DFT results

We ran HSE on W substituting for Zn in ZnTe [F-43m] (1 in 16) and found that its theoretical HOMO-LUMO energy gap ΔEHL is 1.248 eV.

When Hg2Zn2SeTe3 [Pm, no. 6] is calculated with SOGGA, the theoretical HOMO-LUMO energy gap ΔEHL is 0.024 eV.

When a neutral Cd-on-Hg antisite (next to 1 Se and 3 Te) in Cd4Hg2SeTe5 [P3m1] (36-atom cell) is calculated with GGA-PBEsol, the theoretical HOMO-LUMO energy gap ΔEHL is 0.000 eV.

We ran GGA-PBEsol on Pd replacing Al in RuAl2 [I4/mmm, no. 139] (with 10% palladium) and found that its theoretical HOMO-LUMO energy gap ΔEHL is 0.000 eV.

We ran HSE on a neutral Ge vacancy (site 3 of 3) in Si5Ge3Sn2 [Imm2] (30-atom cell) and found that its theoretical HOMO-LUMO energy gap ΔEHL is 0.000 eV.

When Pd substituting for Mg in MgO2 [Pa-3] (1 in 16) is calculated with PBEsol+SOC, the theoretical HOMO-LUMO energy gap ΔEHL is 0.905 eV.

We ran GGA-PBEsol on Er replacing Ga (next to 4 P) in Ga8P3As3Sb2 [Amm2, no. 38] (site fraction 1/16) and found that its theoretical HOMO-LUMO energy gap ΔEHL is 0.000 eV.

When neutral antisite Ru on the Fe sublattice in Mg2RuFeO6 [R3, no. 146] (calculated in a cell of 40 atoms) is calculated with GGA-PBEsol (remark: doubtful), the theoretical HOMO-LUMO energy gap ΔEHL is 0.000 eV.

We ran RS-DDH on a neutral missing As atom (site 3 of 4) in Al4B3P3As4 [R3m, no. 160] (calculated in a cell of 56 atoms) (remark: doubtful: the step to a band edge, which was taken from another method's bands, may not hold here) and found that its theoretical HOMO-LUMO energy gap ΔEHL is 0.000 eV.

We ran HSE on In replacing Nb in strontium aluminum niobate [Fm-3m, no. 225] (site fraction 1/4) and found that its theoretical HOMO-LUMO energy gap ΔEHL is 0.000 eV.

We ran optPBE-vdW on a neutral In-on-Sb antisite (next to 4 In) in In3Ga3As2Sb4 [Cm] (36-atom cell) and found that its theoretical HOMO-LUMO energy gap ΔEHL is 0.000 eV.

We ran HISS+SOC on neutral antisite Pb on the Te sublattice (next to 3 Pb and 3 Sn) in Pb2CdSnTe4 [R3m, no. 160] (calculated in a cell of 32 atoms) and found that its theoretical HOMO-LUMO energy gap ΔEHL is 0.159 eV.

We ran r²SCAN on As replacing Se in Sb2SeTe2 [Pnma, no. 62] (site fraction 1/8) and found that its theoretical HOMO-LUMO energy gap ΔEHL is 0.173 eV.

We ran r²SCAN on AlCo7Si8 [P1] (far pair) and found that its theoretical HOMO-LUMO energy gap ΔEHL is 0.000 eV.

When Cu3V2O8 [P21/c] is calculated with HISS (remark: not the ground state), the theoretical HOMO-LUMO energy gap ΔEHL is 3.435 eV and the largest single-site spin moment (m_max) is 0.794 μ_B.

When W substituting for Ti in HfTiZn2 [P4/mmm] (1 in 8) is calculated with HSE, the theoretical HOMO-LUMO energy gap ΔEHL is 0.000 eV.

We ran vdW-DF3-opt2 on a neutral interstitial H atom in CaMgSb2 [Pmmn, no. 59] (calculated in a cell of 32 atoms) and found that its theoretical HOMO-LUMO energy gap ΔEHL is 0.000 eV.

We ran GGA-PBEsol on CdHg2Te3 [Pmm2, no. 25] and found that its theoretical HOMO-LUMO energy gap ΔEHL is 0.000 eV.

When a neutral missing Rh atom in YRhZn4 [F-43m, no. 216] (calculated in a cell of 24 atoms) is calculated with HSE, the theoretical HOMO-LUMO energy gap ΔEHL is 0.000 eV.

We ran r²SCAN on a neutral As vacancy (site 4 of 4) in In2Al5As4Sb3 [Cm] (42-atom cell) and found that its theoretical HOMO-LUMO energy gap ΔEHL is 0.000 eV.

We ran PBE0 on Te substituting for Mg in Mg2GeO4 [Fd-3m] (1 in 16) and found that its theoretical HOMO-LUMO energy gap ΔEHL is 2.570 eV.

When a neutral missing O atom (next to 1 Te) in strontium tellurate [C2/c, no. 15] (calculated in a cell of 24 atoms) is calculated with HSE, the theoretical HOMO-LUMO energy gap ΔEHL is 3.634 eV.

When Bi replacing Mn in thortveitite-type manganous pyrophosphate (site fraction 1/8) is calculated with DFT-LDA (remark: not the ground state), the theoretical HOMO-LUMO energy gap ΔEHL is 0.474 eV.

When Sc replacing Ga (site 2 of 2) in gamma-gallium(II) selenide (site fraction 1/14) is calculated with rVV10 (remark: doubtful: this method may have relaxed the cell to another structure than the given one), the theoretical HOMO-LUMO energy gap ΔEHL is 0.190 eV.

When Sb replacing Sn (next to 4 Ge) in Sn2Ge5Si [P3m1, no. 156] (with 25% antimony) is calculated with r²SCAN, the theoretical HOMO-LUMO energy gap ΔEHL is 0.000 eV.

When Mn3Al8CdSi [Cm, no. 8] (distant dopant pair) is calculated with mBEEF (remark: doubtful: the moment doesn't fit the electron count, so bands are partly filled on this k-mesh), the theoretical HOMO-LUMO energy gap ΔEHL is 0.000 eV.

When a neutral missing Cd atom (site 1 of 2) in CdSnSe2 [P-1, no. 2] (calculated in a cell of 24 atoms) is calculated with rev-vdW-DF2, the theoretical HOMO-LUMO energy gap ΔEHL is 0.000 eV.

We ran HISS on Cd2Hg3Zn2Te7 [Cm, no. 8] and found that its theoretical HOMO-LUMO energy gap ΔEHL is 0.856 eV.

When a neutral missing In atom in Li2InGaSe4 [I-4, no. 82] (calculated in a cell of 40 atoms) is calculated with HSE, the theoretical HOMO-LUMO energy gap ΔEHL is 0.000 eV, the net spin magnetization integrated over the cell is 1 μ_B and the largest single-site spin moment (m_max) is 0.130 μ_B.

We ran PBEsol+SOC on Pt replacing Si (site 1 of 2) in alpha-silicon nitride (site fraction 1/12) and found that its theoretical HOMO-LUMO energy gap ΔEHL is 0.532 eV.

We ran HSE on Sb replacing Te in Zn3S2Te [P63mc, no. 186] (site fraction 1/6) and found that its theoretical HOMO-LUMO energy gap ΔEHL is 0.000 eV.

When InGa6As7 [Cm, no. 8] is calculated with vdW-DF2, the theoretical HOMO-LUMO energy gap ΔEHL is 0.000 eV.